DFT results

BaMn4O8 (space group I4/m) | DFT (r2SCAN) | calculated density: 5.68 g cm⁻³ | signed distance to the hull of all other phases (positive above): 61 meV/atom | atomisation energy per atom: 5.13 eV/atom | DOS at the Fermi level: 0.20 per eV per atom [measured: BaMn4O8 (hollandite): density = 4.9 g/cm³]
MgCdSe2 (space group Pna21) | r2SCAN+rVV10 | minimum CB to CB+1 separation ΔE_min around the CBM: 1.18 eV | lightest principal electron mass: 0.18 m0 | largest principal value of the conduction-band effective mass tensor: 0.20 m0 | energy separation between the CBM and the opposite-spin conduction band edge: 0.00 eV | vertical energy gap from the conduction band edge to the next band up: 1.28 eV | minimum splitting between the top two valence bands near the VBM: 0.00 eV
CeZnGeO (space group P4/nmm) | DFT (r2SCAN) | bulk modulus K: 71 GPa
dolomite-type SrSn(BO3)2 (space group R-3) | hybrid DFT (HSE06) | computed minimum direct band gap: 6.29 eV
FePdSb6 (space group Pn-3), (100) surface plane, slab: large | the study of adsorption in HSE06 (starting from r2SCAN+rVV10's structures) | energy of adsorption of CO from the Heyd–Scuseria–Ernzerhof (HSE06) functional: -2.28 eV
YInN2 (space group Pna21) | the study of doping limits (r2SCAN, against HSE06's band edges) | n-type pinning energy below the CBM: -1.02 eV | EF − EV at the p-type doping limit: 0.68 eV
scandium(III) telluride (Sc2Te3) (space group Fddd), (010) surface plane | the study of adsorption in HSE06 (starting from r2SCAN+rVV10's structures) | ΔE_O* (HSE06): 0.61 eV | ΔE_S* (HSE06): -0.25 eV | ΔΔE_ads(O − S) from HSE06 hybrid DFT: 0.857 eV
PbMg16Ti7O32 (space group C2) | r2SCANh | volume: 10.8 Å³ per atom
TcNi2 (space group Immm), (012) surface, no spin | DFT (r2SCAN) | specific surface energy: 2.79 J/m^2
Mg2Cd2Te3Se (space group P-4m2), (114) surface plane | r2SCAN+rVV10 | E_vac − E_VBM: 5.80 eV
Zr2GaN (space group P63/mmc), dilute Br solute | DFT (r2SCAN) | E_sol(Br_N): 2.66 eV | N-site substitutional solution enthalpy of Br at solute saturation: 4.62 eV | ΔV per Br-for-N substitution: 16.7 Å³
Hf15OsGe16 (space group Cm) | DFT (PBEsol) | rigidity modulus: 59 GPa | E: 156 GPa
Cs2Bi4Se7 (space group P2_1/m) | hybrid DFT (HSE06) | computed minimum direct band gap: 1.25 eV | computed fundamental gap including spin–orbit effects: 0.67 eV
Fe3Co4Al (space group Im-3m), (110) surface | DFT (r2SCAN) | specific surface energy: 2.64 J/m^2
LiSr2Rh (space group R3m) | r2SCAN+rVV10 | volume: 31.1 Å³ per atom
Ga2Hf5N3 (space group R-3m), (01-12) surface plane | DFT (r2SCAN) | WF: 3.43 eV